First-principles data

At the PBE+D3(BJ) level, ordered Ga₀.₅Al₀.₅BN₂ (space group #187) (under 4 GPa) shows a hole effective mass (harmonic mean over directions) of 0.561 m₀.
At the PBE level, ordered PbZr₀.₅Ti₀.₅O₃ (space group #38) (-1% strain applied along the [010] axis) (remark: doubtful) shows a hole effective mass (harmonic mean over directions) of 0.602 m₀.
According to PBE, LaYCr₂O₆ (space group #123) (remark: not the ground state) has a hole effective mass (harmonic mean over directions) of 1.814 m₀ and a maximum site-projected spin moment of 2.638 μB.
According to PBE+D3(BJ), a sheet of ordered Sn₀.₇₅Ge₀.₂₅S₀.₂₅Se₁.₇₅ has a hole effective mass (harmonic mean over directions) of 0.337 m₀.